[DFT-r2SCAN] TaNb6In [Pm-3, no. 200]: D(E) averaged from about 0.4 eV below to about 0.4 eV above E_F = 0.935 states/eV per atom